At the MACE-MPA-0 (machine-learned potential) level, a niobium-for-tungsten substitution (site 2 of 2) in TaW₃Si₈ (No. 123) (1 of 6 replaced) shows a ΔE_sub of -0.40 eV.
At the PET-OMat-S+D3(BJ) (machine-learned potential) level, a tellurium-for-bromine substitution in SiPBr (No. 46) (1 of 10 replaced) shows a ΔE_sub of 1.03 eV.
According to SevenNet-0 (machine-learned potential), a nitrogen-for-oxygen substitution (site 2 of 6) in TaNbO₅ (No. 10) (1 of 20 replaced) has a ΔE_sub of 4.75 eV.
At the MACE-MPA-0 (machine-learned potential) level, a tin substitutional in zinc (No. 225) (1 of 27 replaced) shows a ΔE_sub of 0.79 eV.
According to PET-MAD-S 1.6+D3(BJ) (machine-learned potential), Sb substituting for Te in MoSTe (P-3m1) (1 in 8) has a ΔE_sub of 0.44 eV.
At the MACE-MPA-0 (machine-learned potential) level, a chlorine-for-sulfur substitution in cubic zirconium oxysulfide (1 of 8 replaced) shows a ΔE_sub of -0.15 eV.
At the PBE+D3(BJ) level, a tin-for-antimony substitution (site 2 of 4) in ordered Sb₂S₂.₅Se₀.₅ (No. 1) (1 of 12 replaced) shows a ΔE_sub of -0.19 eV.
At the PBEsol level, an oxygen-for-nitrogen substitution (next to 2 In and 4 Sc) in ordered Sc₀.₅In₀.₅N (No. 123) (1 of 16 replaced) shows a ΔE_sub of -2.55 eV.
At the PBE level, an oxygen-for-carbon substitution in Si₃C (No. 115) (1 of 8 replaced) shows a ΔE_sub of -3.33 eV.
According to PBEsol, Ta substituting for Nb in NbNiSi (F-43m) (1 in 8) has a ΔE_sub of 0.11 eV.
According to r2SCAN+SOC, a gallium-for-tin substitution (site 1 of 2) in ordered SnW₀.₅Mo₀.₅S₄ (No. 25) (1 of 4 replaced) (remark: doubtful: it includes the strain energy of another functional's geometry) has a ΔE_sub of -0.53 eV.
At the r2SCAN+rVV10 level, a carbon-for-nitrogen substitution in Hf₃ZnN (No. 63) (1 of 6 replaced) shows a ΔE_sub of 1.86 eV.
At the PET-OMat-S (machine-learned potential) level, a silicon-for-antimony substitution in NaSnSb (No. 186) (1 of 8 replaced) shows a ΔE_sub of 0.96 eV.
According to optB86b-vdW, a tin-for-bismuth substitution (next to 4 Se and 2 Te) in BiSbSeTe₂ (No. 1) (1 of 6 replaced) (remark: doubtful: it includes the strain energy of another functional's geometry) has a ΔE_sub of 0.10 eV.
According to PBE, a cadmium-for-indium substitution (6-fold site) in Ni₂In₃ (No. 164) (1 of 18 replaced) has a ΔE_sub of 0.25 eV.
According to r2SCAN, a copper-for-palladium substitution in LiPd₂Sn (No. 225) (1 of 16 replaced) has a ΔE_sub of 1.06 eV.
At the PBEsol level, a tin-for-silicon substitution (site 3 of 6) in Si₆CGe₅ (No. 8) (1 of 18 replaced) (remark: doubtful: it includes the strain energy of another functional's geometry) shows a ΔE_sub of 0.52 eV.
At the PBEsol level, a chlorine-for-oxygen substitution (next to 6 Mg) in LiMg₆MnO₈ (No. 123) (1 of 16 replaced) shows a ΔE_sub of 4.77 eV.
According to revPBE+D3(BJ), a tin-for-indium substitution in InBP₂ (No. 115) (1 of 8 replaced) (remark: doubtful: it includes the strain energy of another functional's geometry) has a ΔE_sub of 0.81 eV.
According to PBE, Al substituting for Zn in MgZn2O3 (Imm2) (1 in 10) has a ΔE_sub of -2.70 eV.
At the PET-OMAD-S+D3(BJ) (machine-learned potential) level, an arsenic-for-selenium substitution (site 1 of 2) in SnSSe (No. 156) (1 of 8 replaced) shows a ΔE_sub of 1.47 eV.
At the LDA level, an antimony-for-arsenic substitution in lithium hexafluoroarsenate (No. 148) (1 of 4 replaced) (remark: doubtful: it includes the strain energy of another functional's geometry) shows a ΔE_sub of -1.41 eV.
According to PBEsol, a cobalt-for-iron substitution in L21 MnFe₂Al (1 of 16 replaced) (remark: not the ground state) has a ΔE_sub of -0.17 eV.
According to PET-MAD-S 1.6 (machine-learned potential), a sodium-for-calcium substitution in CaMgZn₄As₄ (No. 10) (1 of 4 replaced) has a ΔE_sub of 1.65 eV.
At the SevenNet-l3i5 (machine-learned potential) level, Pt substituting for Co in TaCo2 (Fd-3m) (1 in 16) shows a ΔE_sub of -0.33 eV.
At the PET-OMat-S (machine-learned potential) level, In substituting for Sn (site 2 of 2) in NaBiSn2O6 (R3) (1 in 6) shows a ΔE_sub of 1.26 eV.
At the LDA level, an antimony-for-germanium substitution (next to 3 Si and 1 Sn) in SnSi₂CGe₂ (No. 156) (1 of 8 replaced) shows a ΔE_sub of 1.15 eV.
At the SevenNet-l3i5 (machine-learned potential) level, a lead-for-copper substitution (site 1 of 2) in ordered CuIn₀.₅Al₀.₅S₂ (No. 82) (1 of 8 replaced) shows a ΔE_sub of 1.37 eV.
According to PBE+D3(BJ), a chlorine-for-sulfur substitution (next to 3 W) in NbWS₄ (No. 187) (1 of 16 replaced) has a ΔE_sub of 0.82 eV.
According to LDA, a chlorine-for-carbon substitution in Zr₂AlC MAX phase (1 of 8 replaced) (remark: doubtful: it includes the strain energy of another functional's geometry) has a ΔE_sub of 0.07 eV.
According to PET-OMat-S (machine-learned potential), a zinc-for-lithium substitution in LiB₄Ge (No. 47) (1 of 4 replaced) has a ΔE_sub of 1.27 eV.
According to r2SCAN, a nitrogen-for-oxygen substitution (12-fold site) in lanthana (No. 12) ((112̄0)-oriented, in-plane biaxial strain of -4.5%, 1 of 15 sites doped) (remark: doubtful: it includes the strain energy of another functional's geometry) has a ΔE_sub of 5.32 eV.